formula & symmetry & theory & remark & ΔE_f [eV per atom] \\
\hline
CdCs2GeO4 & No. 82 & PBEsol+D3(BJ) & doubtful: it includes the strain energy of another functional's geometry & -1.70 \\
CHf4N3 & No. 164 & hybrid DFT (HSE06) & doubtful: it includes the strain energy of another functional's geometry & -1.53 \\
MgSc2Sn2 & P4/mbm & DFT (r2SCAN) & - & -0.56 \\
Au2CaSr3Zn6 & No. 6 & DFT (PBEsol) & - & -0.38 \\